Simulation summary

AFQMC on cohesion (with the RPA's size correction) run on K4ZnP2 (space group R-3m) finished: AFQMC atomization energy per atom = 2.14 eV/atom, fraction of the cohesive energy due to electron correlation = 51 %
r2SCAN run on Li2BaSiS4 (space group I-42m), (101) surface finished: surface energy σ = 0.59 J m-2
r2SCAN run on LiSr2Cu2 (space group Cmmm) finished: magnetization M = 0.00 μB/atom
r²SCAN linear response run on Ba3CrO5 (space group I4/mcm) finished: linear-response magnon bandwidth W = 3 meV, Weiss temperature from linear-response exchange parameters = -3 K, spin-wave velocity vsw from linear-response theory = 1.44 km s⁻¹, linear-response MFA antiferromagnetic transition temperature T_N = 9.0 K
HSE06 run on RbLiZn3O4 (space group Cm) finished: computed minimum direct energy gap = 3.43 eV
r²SCAN+rVV10 run on β-arsenic telluride (space group R-3m), (0001) facet finished: surface energy σ = 0.18 J m-2
r²SCAN+rVV10 run on HZO (space group P-1), (11-1) facet finished: surface energy σ = 1.64 J m-2
r2SCAN run on monoclinic Cu2SiS3 finished: mass per unit volume = 3.99 g/cm³, E_compound − E_competing phases = 6 meV atom⁻¹, cohesive energy = 4.10 eV/atom [experimental value: density 3.63 g/cm³ (low-temperature)]
r²SCAN+rVV10 run on Cd4BeTe5 (space group Imm2) finished: mass per unit volume = 5.72 g/cm³, E_compound − E_competing phases = 25 meV atom⁻¹, cohesive energy = 2.65 eV/atom
r2SCAN run on Na2Mg3F8 (space group C2/m) finished: average volume per atom = 12.4 Å^3/atom
r2SCAN run on Cu2AlBSe4 (space group I-4), (102) surface finished: surface energy σ = 0.45 J m-2
r²SCAN+rVV10 run on CaHgSe2 (space group Pmn21) finished: average volume per atom = 31.7 Å^3/atom